Computed values

crystal, space group, case, method, remark, transverse orbital magnetoresistance Δρ/ρ at Bλ = 100 T nm (averaged over three axes) [%], transverse orbital magnetoresistance Δρ/ρ at Bλ = 1000 T nm (averaged over three axes) [%], "longitudinal orbital magnetoresistance Δρ/ρ at Bℓ = 100 T nm, averaged over three axes [%]", "longitudinal orbital magnetoresistance Δρ/ρ at Bℓ = 1000 T nm, averaged over three axes [%]"
1T-titanium diselenide, -, r2SCAN structure, r²SCAN+SOC + Boltzmann transport with a constant mean free path, "not checked against measurements; without dispersion, so weakly bound layers or chains may lie too far apart; it has a gap, or nearly one, in some functional, so may be no metal; the lattice has imaginary phonons at 295 K in one or more functionals", 1.9, 92, 0.52, 13
Lu2Ni12P7, P-6, r2SCAN structure, LAK + Boltzmann transport with a constant mean free path, not checked against measurements, 2.4, 81, 1.2, 23
Li2MgIn, Fm-3m, r2SCAN structure, PBEsol + Boltzmann transport with a constant mean free path, not checked against measurements, 0.70, 28, 0.37, 14
orthorhombic copper germanium selenide, -, "r2SCAN structure, axes a < c < b", PBEsol + Boltzmann transport with a constant mean free path, "not checked against measurements; it has a gap, or nearly one, in some functional, so may be no metal", 3.1, 89, 1.4, 17